Computed values

HSE run on LuBiMn2Si2O10 (#5) finished: HSE06 mean altermagnetic band splitting = 0.049 eV
HSE run on FeRuO4 (#109) finished: HSE06 mean altermagnetic band splitting = 0.116 eV
HSE run on LiNi5CoO8 (Immm) finished: HSE06 mean altermagnetic band splitting = 0.032 eV
a test of r²SCAN+U's magnetic order (no splitting calculated) run on DyV2O4 (#70) finished: HSE06 mean altermagnetic band splitting = 0.000 eV
HSE run on Ba4MnFeNbSbO12 (#105) finished: HSE06 mean altermagnetic band splitting = 0.043 eV
HSE run on Ti6VTc3O20 (#109) finished: HSE06 mean altermagnetic band splitting = 0.075 eV
a study of an altermagnet's splitting in HSE06 (with r²SCAN's k-mesh correction) run on Sr2AlGeRu2O10 (#13) (remark: from a coarse k-mesh) finished: HSE06 mean altermagnetic band splitting = 0.018 eV
a test of r²SCAN's magnetic order (no splitting calculated) run on TiTcO4 (#30) (remark: not an altermagnet) finished: HSE06 mean altermagnetic band splitting = 0.000 eV
a test of r²SCAN+U's magnetic order (no splitting calculated) run on ferric titanate (#63) (remark: not an altermagnet) finished: HSE06 mean altermagnetic band splitting = 0.000 eV
a test of r²SCAN+U's magnetic order (no splitting calculated) run on GaV2O4 (#8) (remark: not an altermagnet) finished: HSE06 mean altermagnetic band splitting = 0.000 eV
HSE run on Ca4Y4Mn2Fe3Zr3O24 (#9) finished: HSE06 mean altermagnetic band splitting = 0.110 eV
a study of an altermagnet's splitting in HSE06 (with r²SCAN+U's k-mesh correction) run on V3O4 (#109) (remark: from a coarse k-mesh) finished: HSE06 mean altermagnetic band splitting = 0.083 eV
a test of r²SCAN's magnetic order (no splitting calculated) run on Ba4Mn2TaSbO11F (#107) (remark: not an altermagnet) finished: HSE06 mean altermagnetic band splitting = 0.000 eV
a test of r²SCAN+U's magnetic order (no splitting calculated) run on cobalt monoxide (#131) (remark: not an altermagnet) finished: HSE06 mean altermagnetic band splitting = 0.000 eV
HSE run on Mo8O21 (C2) finished: HSE06 mean altermagnetic band splitting = 0.142 eV
HSE run on manganese(II) orthosilicate (#122) finished: HSE06 mean altermagnetic band splitting = 0.029 eV